MnCa2O3 (Immm, No. 71), +2.4% uniaxial strain along [010]
functional: r2SCAN
V/N: 13.0 Å³ per atom